Y6SbO12 (space group R-3) was studied in LDA, where its density of states within about 0.4 eV of the Fermi level equals 0.513 states/eV per atom. Within r²SCAN+SOC, Mg₆La₄CuAg (space group Fmm2, #42) is found to have a density of states within about 0.4 eV of the Fermi level of 0.783 states/eV per atom. MoCo₅RhGa (space group Pmmm, #47) was studied in PBEsol, where its density of states within about 0.4 eV of the Fermi level equals 1.208 states/eV per atom, its spin polarisation near the Fermi level equals -4.24 %, its shear modulus (Hill average) equals 130.7 GPa, its Young's modulus (Hill average) equals 335.7 GPa, its highest zone-centre vibration of the computed cell equals 281.0 cm⁻¹ and its largest spin moment on one atom equals 0.253 μB. Sn₇C (space group P4̄3m, #215) was studied in AM05+SOC, where its density of states within about 0.4 eV of the Fermi level equals 0.361 states/eV per atom and its energy of mixing from C and Sn in the Fd-3m structure equals 406.9 meV/atom. YScAl₂Ge₂ (space group Pm, #6) was studied in HSE06, where its density of states within about 0.4 eV of the Fermi level equals 0.258 states/eV per atom, its highest zone-centre vibration of the computed cell equals 336.7 cm⁻¹ and its energy of mixing from ScAlGe and YAlGe in the Cmcm structure equals 16.77 meV/atom. CrCu₃Te₂Se₂ (space group Cmm2, #35) was studied in HISS, where its density of states within about 0.4 eV of the Fermi level equals 0.315 states/eV per atom, its spin polarisation near the Fermi level equals 50.08 %, its largest spin moment on one atom equals 3.047 μB and its energy of mixing from CrCu3Se4 and CrCu3Te4 in the P-43m structure equals -0.024 meV/atom. Co₂NiSi₃P₆ (space group C2, #5) (+2.4% biaxial strain in the (010) plane) was studied in r2SCAN, where its density of states within about 0.4 eV of the Fermi level equals 0.474 states/eV per atom, its energy relative to the unstrained cell equals 8.776 meV/atom and its mean in-plane stress, positive in tension equals 3.607 GPa. Within r²SCAN+SOC, NiSi2 (space group Cmce) is found to have a density of states within about 0.4 eV of the Fermi level of 0.278 states/eV per atom. LaLuAg2O2 (space group Imma) was studied in HSE06, where its density of states within about 0.4 eV of the Fermi level equals 0.195 states/eV per atom and its highest zone-centre vibration of the computed cell equals 584.1 cm⁻¹. Ti₅VAl₂C₄ (space group P3m1, #156) was studied in HSE06, where its density of states within about 0.4 eV of the Fermi level equals 0.264 states/eV per atom. TiCoNiAl₃ (space group I4/mmm, #139) was studied in PBEsol+SOC, where its density of states within about 0.4 eV of the Fermi level equals 0.688 states/eV per atom, its largest spin moment on one atom equals 0.316 μB and its largest orbital moment on one atom, in size equals 0.022 μB. Within PBEsol, YCo₂Ge₂ (space group Fmmm, #69) is found to have a density of states within about 0.4 eV of the Fermi level of 0.705 states/eV per atom. B2 NiAl (space group Pm3̄m, #221) was studied in WC, where its density of states within about 0.4 eV of the Fermi level equals 0.441 states/eV per atom. Within PBEsol, La2GaGe3 (space group C2) is found to have a density of states within about 0.4 eV of the Fermi level of 0.445 states/eV per atom and a highest zone-centre vibration of the computed cell of 251.9 cm⁻¹. LaYBiTe (space group Cm, #8) was studied in SOGGA, where its density of states within about 0.4 eV of the Fermi level equals 0.462 states/eV per atom. Ti4C (space group Pm-3m) was studied in HSEsol, where its density of states within about 0.4 eV of the Fermi level equals 1.059 states/eV per atom and its highest zone-centre vibration of the computed cell equals 637.8 cm⁻¹.